Q: What does vdW-DF3-opt1 give for Ag₃CuSe₂ (space group R3̄m) (remark: doubtful: it includes the strain energy of another functional's geometry)?
A: The relative total energy (R32 phase taken as zero) is 154.3 meV per atom.